When hexagonal AsSc4Te3 (P63/mmc) is calculated with r2SCAN+rVV10, the atomic volume is 24 Å3/atom.